First-principles data

With DD-PBE0 on HSE06 geometries, we obtain for the (Liᵢ + Ca_Ga) complex in wurtzite gallium(III) nitride (charge +1, spin 1/2, about Cs symmetry, nucleus: Ga with 4 N at 1.92 to 1.96 Å, 1.96 Å from the atom with the most spin, mean of 2 alike) (remark: the isotropic part lacks core polarization) an A_iso(⁶⁹Ga) of -86.0 MHz and a ⁶⁹Ga anisotropic hyperfine parameter b (A∥ = a + 2b) of -1.49 MHz.